Simulation summary

When Cd substituting for Ag in CoAg [R-3m] (1 in 16) is calculated with MACE-MPA-0 (machine-learned potential), the substitutional energy is -0.19 eV.
When the (11-20) surface of Cd2SeTe [P3m1, #156] (4.4 Å film) is calculated with HSE06@PBE, the calculated band gap is 2.91 eV.